In-Ga-Zn oxide (amorphous, 5:1:6 metal atomic ratio), Zn atom (bonded to 4 O; to 5 O without the defect; 2.55 Å from the defect) at an O vacancy (charge +2; the missing O was bonded to 2 In and 2 Zn; nearest metals Zn at 2.2 Å, In at 2.2 Å, Zn at 2.6 Å, In at 2.6 Å and Ga at 3.3 Å) by HSE06 on r2SCAN geometries (remark: such values missed their lab check; a learned potential made the glass) → quadrupole coupling C_Q of ⁶⁷Zn 13.6 MHz
C-type yttrium oxide, N_O–Ge_Y, q = +1, S = 1/2, 6-fold coordinated Y site with a mean O–Y distance of 2.28 Å, approximate C1 symmetry by PBEsol on HSE06 geometries → net spin on all the Ge atoms -0.01 electrons, net spin on all the N atoms 0.77 electrons, net spin on all the O atoms 0.23 electrons, net spin on all the Y atoms 0.01 electrons
Mn on the Mo site at the coincidence interface between tetragonal MoSi2(110) and Ti-terminated TiN(111), areal solute density 1/0.71 nm⁻², commensurate 4:9 surface cells, θ = 0.1°, ε(TiN) = 0.9%, 0.6% by RPBE (remark: the same calculation in r2SCAN missed its lab check; an idealized interface, with no sites tried inside the TiN; the conductor would break within itself first) → Rice-Wang change in the work of separation per solute atom (negative if embrittling) (solute on the MoSi2 fracture surface) -0.37 eV
hafnon (hafnium silicate), Va_O–Al_Si, charge 0, spin 1/2, about Cs symmetry, nucleus: Hf with 8 O at 2.11 to 2.28 Å, 3.63 Å from the atom with the most spin by r2SCAN on HSE06 geometries (remark: the isotropic part lacks core polarization) → isotropic ¹⁷⁷Hf hyperfine coupling a 23.7 MHz, axial ¹⁷⁷Hf hyperfine coupling b (A∥ = a + 2b) 1.39 MHz